[r2SCAN+rVV10] (0001) surface of β-Si3N4 with NH2 and NH coverages of 6.0 and 6.0 nm⁻², Hf atom (in C4H12HfN2; bonded to 2 N, and to 3 N of the surface) of the adsorbed product of the step N-H* + N-Hf(NMe2)3* → (N)2Hf(NMe2)2* + HNMe2 (earlier: Hf(NMe2)4 binds at N-H and loses NMe2 as HNMe2), coverage 0.67 per nm² (remark: the product may have lower forms): minimum bond distance r_min(Hf–N) = 2.04 Å, max. Hf-N bond distance = 2.05 Å, smallest r(Hf–N) to a substrate atom = 2.10 Å, longest Hf–N bond length to the surface = 2.49 Å, height above the topmost non-hydrogen atom of the adsorbate-free surface = 1.1 Å